{"formula": "α-cristobalite SiO2(101) surface with 4.9 single silanol groups per nm²", "case": "band of the antisymmetric Si-O stretch of O bonded to C and Si (mixed with the O-C stretch of CH3 bonded to O; 2 modes per cell) at the reacting site after the step O-H* + Si(nPr)(OMe)3 → O-Si(OMe)3* + C3H8, 1.6 nm² cell", "xc": "rev-vdW-DF2", "remark": "not checked against measurements; the product may have lower forms", "infrared intensity (per cell, field normal to the surface) [km/mol]": 24}
{"formula": "hydroxylated monoclinic HfO2(-111), with 2.3 terminal OH and 2.3 bridging OH per nm²", "case": "band of the antisymmetric Ga-C stretch of CH2 bonded to C and Ga (one mode per cell) at the reacting site after the step O-H* + GaEt3 → O-GaEt2* + C2H6, 1.3 nm² cell", "xc": "r2SCAN+rVV10", "remark": "not checked against measurements; the product may have lower forms", "infrared intensity (per cell, field normal to the surface) [km/mol]": 2.7}
{"formula": "Si(100)-(2×1) with the dangling bond of each dimer atom saturated by H", "case": "band of the C-C stretch of CH3 bonded to C (mixed with the rock of CH3 bonded to C; the 3rd highest in wavenumber of 3 such; 4 modes per cell) at the reacting site after the step Si-H* + Hf(NEt2)4 → Si-Hf(NEt2)3* + HNEt2, 1.2 nm² cell", "xc": "DFT-PBEsol", "remark": "not checked against measurements; the product may have lower forms; rough, from few k-points", "infrared intensity (per cell, summed over both in-plane directions) [km/mol]": 35}
{"formula": "β-Si3N4(0001) (NH2: 6.0 nm⁻², NH: 6.0 nm⁻²)", "case": "band of the symmetric C-H stretch of CH3 bonded to N (3 modes per cell) at the reacting site before the step N-Hf(NH2)(NMe2)2* + NH3 → N-Hf(NH2)2(NMe2)* + HNMe2 (earlier: Hf(NMe2)4 binds at N-H and loses NMe2 as HNMe2, then NH3 replaces the grafted group's NMe2 with NH2, releasing HNMe2), 1.5 nm² cell", "xc": "DFT-PBEsol", "remark": "not checked against measurements; rough, from few k-points", "infrared intensity (per cell, summed over both in-plane directions) [km/mol]": 540}